LDA gives TiSnGe2O8 [Immm] a mean electron effective mass of 1.06 electron masses.

vdW-DF predicts that Ag₃RbSe₂ [No. 164] (remark: doubtful: it relaxed to a cell whose proportions differ from the given one's by over 8%) has a mean electron effective mass of 0.42 electron masses.